DFT results

the gas-phase dissociation GeCl3(NHMe) → GeCl2(NHMe) + Cl by PBE0-D3(BJ)//ωB97X-D3(BJ) (remark: not checked against measurements) -> bond dissociation energy at 0 K 3.75 eV
α-cristobalite SiO2(101) with 4.9 single silanols per nm², Ge atom (bonded to 4 F, and to O of the surface) of intact adsorbed GeF4, coverage 0.61 per nm² by HSE06 ΔSCF on r²SCAN+rVV10 geometries (remark: not checked against measurements; a 3p hole stands in for the 3d one; at best metastable, as a reacted form is lower) -> core-level Ge 3d5/2 binding-energy shift (relative to Ge bonded to 4 F in gaseous GeF4) -1.73 eV
HfO2 [Pca21], F on O's site next to interstitial H, charge 0, at a 3-fold site of O, C1 symmetry, local vibrational mode: the 2nd highest of 3 by HSE06 at r²SCAN's lattice -> harmonic wavenumber 1256 cm-1
an isolated pair of neutral Rh and Te atoms, lowest electronic state found, spin-unrestricted by scalar-relativistic r²SCAN -> expectation value of S² (0.35 Å apart) 3.77, expectation value of S² (0.4 Å apart) 3.76, expectation value of S² (0.45 Å apart) 0.76, expectation value of S² (0.5 Å apart) 1.75, expectation value of S² (0.6 Å apart) 0.76, expectation value of S² (0.7 Å apart) 1.32
Ce-substituted Pbca HfO2 (antipolar orthorhombic), Ce/(all cations) = 6.25%, on a (111) polar-phase template at +1% epitaxial strain, in its own energetically favored orientation, one Hf30Ce2O64 quasirandom configuration by r²SCAN+rVV10 (remark: not checked against measurements) -> shortest edge of the pseudocubic cell 5.056 Å, middle edge of the pseudocubic cell 5.091 Å, longest edge of the pseudocubic cell 5.261 Å
bare AlN(10-10), Cl atom (bonded to Mo) of intact adsorbed MoO2Cl2, coverage 1.08 per nm² by r²SCAN ΔSCF on r²SCAN+rVV10 geometries (remark: not checked against measurements; partly dissociated, with a bond stretched by over 18%; at best metastable, as a reacted form is lower) -> initial-state part of the Cl 2p3/2 shift (relative to Cl bonded to Mo in gaseous MoO2Cl2) -0.90 eV
gas-phase reaction TaBr4 → TaBr3 + Br by a collision-limit estimate on ωB97M-V//PBE0-D3(BJ) (remark: not checked against measurements; a ground state's spin is unsure) -> log10 of an upper bound on the high-pressure rate constant in s⁻¹ (200 °C) -21.7, log10 of an upper bound on the high-pressure rate constant in s⁻¹ (300 °C) -14.9, log10 of an upper bound on the high-pressure rate constant in s⁻¹ (400 °C) -10.1
ruthenium interstitial in amorphous Nb2O5, +3 charge state, average over supercells by r2SCAN (remark: not checked against measurements; a learned potential made the glass) -> barrier to migrate 10 Å from its lowest site 2.24 eV
clean Ru(0001) surface, MoO2Cl2 adsorbed, simulation cell cross-section 1.01 nm² by r²SCAN+rVV10 (remark: the adsorbed molecule has a nearly broken bond) -> change in the cell's dipole moment on adsorption (positive if its positive end points outward) 0.08 e Å, change in work function on adsorption -0.19 eV, zero-point correction to the adsorption energy 0.00 eV, harmonic entropy of adsorption (250 °C, 1 bar) -188 J/(mol K)
gas-phase reaction Zr(iBu)Cl3 → ZrCl3 + iBu by a collision-limit estimate on r²SCAN-D4//PBE0-D3(BJ) (remark: not checked against measurements) -> log10 of an upper bound on the high-pressure rate constant in s⁻¹ (200 °C) -9.7, log10 of an upper bound on the high-pressure rate constant in s⁻¹ (300 °C) -4.5, log10 of an upper bound on the high-pressure rate constant in s⁻¹ (400 °C) -0.9
one Ta atom on a free-standing 1H-MoS2 sheet with an O impurity on one S site of the upper surface by HSE06+rVV10 on r²SCAN+rVV10 geometries (remark: the same calculation in r2SCAN+rVV10 missed its lab check; a lower state that displaces an atom of the sheet isn't counted) -> binding energy (at its deepest site, against the free atom, positive if bound) 5.09 eV, energy relative to an adatom on the pristine sheet (at its deepest site) -2.16 eV
Si52N56H16 supercell representing Si-rich amorphous SiN:H with 13 at% H, reaction Si-Si + H2O → Si-OH + H-Si of one molecule with one Si-Si bond, at one 2.6 Å bond selected for low transition-state energy, attacked Si coordinated by 2 N and 2 Si, leaving Si by 1 N and 3 Si, its other bonds at 109°, 112° and 126° to the breaking bond by transition-state theory on r²SCAN+rVV10 (remark: not checked against measurements; the glass is a bond-switching model; may be several orders of magnitude too high; no tunnelling or back reaction) -> log10 of the rate constant in s⁻¹ (once the molecule is beside the bond, 25 °C) -0.9, log10 of the rate per bond in s⁻¹ (in equilibrium with the gas at 1 bar, 25 °C) -0.9
clean α-Al2O3(0001), surface Al atom (bonded to 6 O; 0.7 Å below the adsorbate-free surface's top heavy atom) beside the adsorbed product of the step SiMe2(NMe2)2 → SiMe2(NMe2)* + NMe2*, at a coverage of 0.73/nm² by PBEsol ΔSCF on r²SCAN+rVV10 geometries (remark: its lab check passed, but had no case like this; its calibration, in a metal, may not carry over; the product may have lower forms) -> core-level Al 2p3/2 binding energy (from the vacuum level of the adsorbate-free surface, calibrated to one measured line) 78.65 eV
0.5 ML O(3-fold hollow)/Mo(110)-(2×1), surface O atom (bonded to 3 Mo, and to Ta of the adsorbate; 0.1 Å above the adsorbate-free surface's top heavy atom; one of 2 alike) beside reacted TaCl5 (split into Cl4Ta (on Mo and O) and Cl (on Mo)), at a coverage of 0.89/nm² by r²SCAN on r²SCAN+rVV10 geometries (remark: other products may be lower) -> Bader charge of O (ground state) -1.18 e, Bader charge of O (with the core hole, counting its charge) -0.80 e, range of the initial-state O 1s shifts over the like atoms (highest less lowest) 0.15 eV
gaseous IrF5, name: iridium pentafluoride by CCSD(T)//ωB97X-D3(BJ) (remark: not checked against measurements; includes a large, rough spin-orbit shift) -> adiabatic ionization energy 12.18 eV
Nd-substituted polar orthorhombic HfO2 with Nd on 6.25% of cation sites and 1.56% of the O sites vacant to compensate it, unstressed, disorder represented by a single Hf30Nd2O63 quasirandom cell by r²SCAN+rVV10 -> mean static permittivity (at fixed strain) 21.6, static permittivity along the long axis a (at fixed strain) 19.2, static permittivity along b (at fixed strain) 22.8, static permittivity along the polar axis c (at fixed strain) 22.8
β-silicon nitride, C_Si-O_i complex, charge -2, C1 symmetry, further mode above the host's phonon bands: the only one, largest on an N with 2 Si as neighbours by r2SCAN (remark: further local modes may be missing) -> harmonic wavenumber 1259 cm-1
otherwise H-covered Si(001)-2×1, with one C atom in the nearest like top site that isn't bonded to the site, reaction Ge2H6(g) → GeH3* + GeH3* (dissociative adsorption) at the two atoms of one dimer (bare Si and bare Si), 2.36 nm² cell by transition-state theory on HSE06-D3(BJ)//r²SCAN+rVV10 (remark: r2SCAN+rVV10 missed its lab check on barriers; a lower path may exist) -> log10 of the rate of crossing the barrier in s⁻¹ (from the gas at 1 Torr, per free site, 400 °C) 2.0, log10 of the rate of crossing the barrier in s⁻¹ (from the gas at 1 Torr, per free site, 600 °C) 2.0, log10 of the rate of crossing the barrier in s⁻¹ (from the gas at 1 Torr, per free site, 800 °C) 2.1, log10 of the rate of crossing the barrier in s⁻¹ (from the gas at 1 Torr, per free site, 1000 °C) 2.1, log10 of the rate constant of crossing the barrier in s⁻¹ (from the adsorbed state, 400 °C) 8.9, log10 of the rate constant of crossing the barrier in s⁻¹ (from the adsorbed state, 600 °C) 9.8
one Ru adatom on free-standing monolayer h-BN with a tetravacancy (one N and its three neighbours removed) whose 6 rim atoms each hold one H, adatom at its binding site by r²SCAN+rVV10 (remark: this method missed its lab check) -> distance from the sheet's mid-plane 1.80 Å
Sr5Al9 [R-3m], structure optimized with r2SCAN by HSE06 + Boltzmann transport with a constant relaxation time (remark: the same calculation in r2SCAN missed its lab check on Hall coefficients for a constant mean free path; so anisotropic that a polycrystal's value can lie far from the mean) -> ordinary weak-field Hall coefficient at 295 K (negative if electron-like) (field along a) 5.69 ×10⁻¹⁰ m³/C, ordinary weak-field Hall coefficient at 295 K (negative if electron-like) (field along c) 5.92 ×10⁻¹⁰ m³/C, ordinary weak-field Hall coefficient at 295 K (negative if electron-like) (averaged over directions) 5.77 ×10⁻¹⁰ m³/C
hydrogen-free silicon oxycarbide glass with 9 atomic percent carbon (simulated as Si42C10O64), one HF molecule, most favorable site in one cell, center to nearest glass atom 2.51 Å before insertion, shortest contact after insertion 1.59 Å for H–O by PBE0-D3(BJ) on r²SCAN+rVV10 geometries (remark: not checked against measurements; the glass is a bond-switching model; for the intact gas, which may also react with the glass) -> solution energy (from the free gas, negative if bound) -0.52 eV
electron-attachment-induced cleavage of vapor-phase SnCl(OH)2 into neutral Sn(OH)2 and the atomic chlorine anion by r²SCAN-D4//ωB97X-D3(BJ) (remark: not checked against measurements) -> thermochemical threshold energy at 0 K -1.55 eV
Si–N bond cleavage by aqueous HF2⁻ in the silicon nitride cluster model Si(NH2)2F-NHSiH3, no further explicit waters, etchant at 1 mol/L, associative path by B3LYP-D4/C-PCM (remark: this method missed its lab check; probably overstates the barrier, as another protonated group would leave first; with so few waters the separated reactants lie too high, so the etchant seems too reactive; ωB97M-V's Si-N barriers are far below those from measured etch rates) -> Gibbs energy rise at 25 °C (between the two points that set ωB97M-V's barrier) 61.8 kJ/mol
2H-WS2 (P63/mmc) doped on the W site to Ta/(Ta + W) = 12.5% (2.3×10²¹ cm⁻³), bulk layered host at its undoped r2SCAN+rVV10 lattice constants, regularly spaced neutral dopants, without spin-orbit effects by TASK on r²SCAN+rVV10 geometries (remark: not checked against measurements) -> Fermi level below the valence band edge (undoped host with as many holes in jellium) 0.757 eV
Si(100)-(2×1)-H phase with all dimers doubly occupied as H–Si–Si–H, band of the Si-H stretch of SiH bonded to three Si (2 modes per cell) at the reacting site before the step Si-H* + HfCp(NMe2)3 → Si-Hf(C5H5)(NMe2)2* + HNMe2, supercell cross-section 1.2 nm² by r²SCAN+rVV10 -> harmonic wavenumber (intensity-weighted mean) 2156 cm-1, anharmonic wavenumber (Morse estimate) 2075 cm-1, harmonic wavenumber with D in place of H 1551 cm-1
2H-tungsten diselenide [P63/mmc], Be_W, growth conditions chosen to minimise the dopant's formation energy, chemical potentials of -1.88 eV (Be) and -1.83 eV (W) referenced to the elements by r²SCAN+rVV10 with HSE06 band edges (remark: a lower state may be missing; not checked against measurements) -> formation energy with Fermi level at valence band top (charge -1) 4.40 eV, formation energy with Fermi level at valence band top (charge -2) 5.38 eV, formation energy with Fermi level in mid gap 3.65 eV
ruthenium aluminide [Pm-3m], ledge along [001] on the (110)-oriented surface, unreconstructed single-layer step, vicinal (210) surface, terrace width 6.3 Å, second most stable edge termination in PBEsol at mid-range chemical potentials, lowest-coordinated atom Ru (CN 8), deficit of 0.5 Al atoms per period relative to bulk and terraces by RPBE on rescaled PBEsol geometries (remark: such dipoles came out smaller than the few measured ones) -> step dipole moment per period (positive if it lowers the work function) 0.166 D
clean W(110) surface, reaction HfCp2Me2 → Hf(C5H5)2Me* + Me* (HfCp2Me2 = bis(cyclopentadienyl)dimethylhafnium) at a full inhibitor layer of bis(dimethylamino)dimethylsilane (bound by SiMe2(NMe2)2 → SiC4H12N* + C2H6N*; 1.3 per nm²), simulation cell cross-section 1.48 nm² by optB88-vdW//r²SCAN+rVV10 (remark: not checked against measurements; the inhibitors move aside, over an unknown barrier) -> reaction energy (from the separated reactants to the adsorbed products) 0.81 eV
interstitial O in amorphous In-Zn oxide (In:Zn = 1:2), at a site where it rests at charge 0 as a peroxide ion, with O bonded to In at 2.18 Å, In at 2.23 Å, In at 2.32 Å, and O bonded to Zn at 2.02 Å, Zn at 2.05 Å, Zn at 2.27 Å, Fermi level at the conduction band minimum, against ½O2 by HISS (remark: a learned potential made the glass; not checked against measurements, and a related check on crystals missed; one site in one model) -> formation energy (charge -2) -1.34 eV
reaction Ir(Cp)* → Ir(cyclo[CCHCHCHCH])* + H* on Ir(111) by harmonic transition-state theory on r²SCAN+rVV10//rev-vdW-DF2 (remark: the same calculation in rev-vdW-DF2 missed its lab check on barriers) -> log10 of the forward rate constant in s⁻¹ (200 °C) -2.0, log10 of the forward rate constant in s⁻¹ (300 °C) 0.4, log10 of the forward rate constant in s⁻¹ (400 °C) 2.2, log10 of the backward rate constant in s⁻¹ (300 °C, per site at unit coverages) 5.5
MoO2Cl2⁺ → Cl⁺ + MoO2Cl in the gas phase by ωB97M-V//ωB97X-D3(BJ) (remark: not checked against measurements) -> dissociation energy at 0 K 5.42 eV
a single Au adatom on Ag(111) by RPBE (remark: the same calculation in r2SCAN+rVV10 missed its lab check on barriers) -> hopping diffusion barrier in the easiest direction 0.078 eV